Simulation summary

crystal & symmetry & theory & reflectance (450 nm) [%] & reflectance (550 nm) [%] & reflectance (633 nm) [%] & reflectance (650 nm) [%] \\
\hline
Al$_2$Mg$_2$La & I4/mmm, No. 139 & DFT-r2SCAN & 61 & 59 & 58 & 58 \\
SrNi4C2 & Cmmm & DFT-r2SCAN & 49 & 45 & 45 & 46 \\